{"formula": "Ru impurity in a Σ13 [001](510) symmetric tilt boundary of BCC Mo", "case": "substituting for Mo, 3.95 solute atoms per nm²", "xc": "DFT-r2SCAN", "shortest Ru-Mo distance [Å]": 2.54, "shortest Ru-Ru distance [Å]": 3.15, "Bader charge of the Ru solute [e]": -0.83, "expansion normal to the boundary, relative to the clean one [Å]": -0.08}